Calculated properties

| Compound | Symmetry | System | Theory | Remark | Result | experiment |
|---|---|---|---|---|---|---|
| 1T-PdSe2 | P-3m1 | - | OFR2 | - | density of states within about 0.2 eV of the Fermi energy 0.394 states/eV per atom; Fermi velocity averaged over the Fermi surface 5.277 10⁵ m/s | - |
| Pt₂PdNi₃ intermetallic | P3m1, trigonal | - | EAM (force field) | - | C44 52.93 GPa; polycrystalline Poisson's ratio ν (Hill average) 0.357; longitudinal wave speed cL in a polycrystal 4.230 km/s; transverse acoustic velocity vT in polycrystalline form 1.997 km/s; Debye temperature from elastic constants 284.1 K | - |
| La₂Si₂O₇ | P2₁, monoclinic | - | r²SCAN | doubtful: two programs disagree under PBEsol | electron effective mass 1.43 mₑ | - |
| uranium palladium silicide UPd₂Si₂ | I4/mmm, tetragonal | ε_biax = +1.2% in the (001) plane | LDA | doubtful: the result may have an error that comes from the set-up or the analysis | highest spin moment of any atom 1.782 Bohr magnetons | unstrained UPd2Si2 (ThCr2Si2 type, I4/mmm): ordered moment = 2 μB (for U) |
| magnesium yttrium telluride Mg₃YTe₄ | Cmmm, orthorhombic | - | HSE | - | formation energy per atom -1.07 eV atom⁻¹ | - |
| lithium ytterbium gadolinium fluoride Li₂YbGdF₈ | I4̄, tetragonal | - | GGA-PBEsol | - | theoretical density 5.833 g/cm3; average distance from each atom to its closest neighbor 1.950 Å; unit cell dimension a 5.153 Å; c 10.64 Å; average nearest-neighbor distance at the 8-coordinate Gd site 2.299 Å | - |
| ZrNbCN | Pmma, orthorhombic | - | GGA-PBEsol | - | V/N 11.4 Å³/atom | - |
| Pt5Se8Te2 | P3m1 | - | HSE12 | - | density of states within about 0.4 eV of the Fermi energy 0.170 states/eV per atom | - |
| sodium strontium selenide Na₂SrSe₂ | P3̄m1, trigonal | (112̄0) plane strained biaxially by +2%, remaining dimensions unchanged | PBEsol+D3(BJ) | - | mh* (harmonic average over directions) 0.617 mₑ; strain energy 5.124 meV/atom; direction-averaged in-plane stress σip (positive for tension) 1.589 GPa | - |
| CoPtNi3Al5 | I4mm | -1.5% biaxial strain in the (001) plane | GGA-PBEsol | - | V/N 12.1 Å³/atom | - |
| strontium zinc fluoride Sr₂ZnF₆ | I4/mmm, tetragonal | - | SevenNet-l3i5 (machine-learned potential) | - | C11 135.9 GPa; C12 27.59 GPa; C13 51.49 GPa; C33 69.36 GPa; C44 -16.58 GPa | - |
| Ni₂In₃ intermetallic | P3̄m1, trigonal | +1.5% [112̄0] uniaxial strain | WC | - | density of states within about 0.2 eV of the Fermi energy 0.346 states/eV per atom | - |
| GeSi₅ | C222, orthorhombic | ε_biax = +1.5% in the (001) plane | HSE | - | calculated electronic band gap 0.89 eV | - |
| InAl₃N₃As | Cm, monoclinic | - | r²SCAN | - | density of states within about 0.2 eV of the Fermi energy 0.181 states/eV per atom | - |
| Ag₈Sn intermetallic | I4/mmm, tetragonal | - | PET-OMAD-S (machine-learned potential) | - | bulk modulus B 105 GPa | - |
| C₂₀H₁₆ | P1̄, triclinic | - | HSE06+D3 | - | electron effective mass 4.56 mₑ | - |
| TiRuSi | Pnma | +1% uniaxial strain along [010] | r2SCAN+D3(BJ) | - | calculated electronic band gap 0.00 eV | - |
| strontium aluminum gallium selenide Sr₂Al₃GaSe₈ | Pm, monoclinic | in the unit cell of Ba₂Al₃GaSe₈ | DD-RSH-CAM | - | calculated electronic band gap 4.21 eV | - |
| TaPt₇ intermetallic | Fm3̄m, cubic | in the unit cell of TaIr₇ | r²SCAN | - | average distance from each atom to its closest neighbor 2.744 Å; average nearest-neighbor distance at the 12-coordinate Pt site 2.744 Å | - |
| hafnium magnesium titanium arsenide HfMgTi₂As₂ | I4mm, tetragonal | - | revTPSS | doubtful: it includes the strain energy of another functional's geometry | formation energy per atom -0.73 eV atom⁻¹ | - |
| zirconium cobalt nitride Zr₈Co₂N | C2/m, monoclinic | +1.2% [010] uniaxial strain | PBEsol+DMFT | - | largest long-lived d-shell local moment in the paramagnetic state 0.088 Bohr magnetons; max. instantaneous d moment 1.442 Bohr magnetons; mass enhancement factor 1.054 | - |
| C4H5N3O2 | P1 | - | HSE06+D3 | - | calculated electronic band gap 3.39 eV | - |
| AgAsSe | P2₁/m, monoclinic | - | GGA-PBEsol | - | calculated electronic band gap 0.00 eV | - |
| zirconium titanium cobalt germanide Zr₃TiCo₄Ge₄ | Pm, monoclinic | +1.6% [100] uniaxial strain | MACE-MPA-0 (machine-learned potential) | - | strain energy 2.084 meV/atom; longitudinal stress in uniaxial tension (+) or compression (−) 2.706 GPa | - |
| niobium tin platinum telluride NbSnPtTe₆ | R3, rhombohedral | ε_biax = +1% in the (0001) plane | r2SCAN+rVV10 | - | strain energy 1.368 meV/atom; direction-averaged in-plane stress σip (positive for tension) 0.803 GPa | - |
| LuMn2Sn2 | I4/mmm | - | PBEsol+DMFT | not the ground state | largest long-lived d-shell local moment in the paramagnetic state 2.949 Bohr magnetons; max. instantaneous d moment 3.244 Bohr magnetons | - |
| CS₂ | P4₂/mnm, tetragonal | - | rVV10 | - | C33 11.23 GPa; C44 3.30 GPa | - |
| BeCdSnSiP4 | I-4 | - | LDA | - | calculated electronic band gap 0.79 eV | - |
| lithium nickel arsenide Li₂Ni₃As | R3̄m, rhombohedral | - | vdW-DF2 | - | V/N 14.0 Å³/atom | - |
| Mg₂Au₂Ga intermetallic | Immm, orthorhombic | - | r²SCAN | - | formation energy per atom -0.45 eV atom⁻¹ | - |
| iron nickel boride Fe₂NiB₂ | P4/mbm, tetragonal | - | SevenNet-0 (machine-learned potential) | without LO-TO splitting | highest Γ-point phonon frequency 735 cm^-1 | - |
| BaSr₄La intermetallic | Amm2, orthorhombic | - | r²SCAN | - | formation energy per atom 0.11 eV atom⁻¹ | - |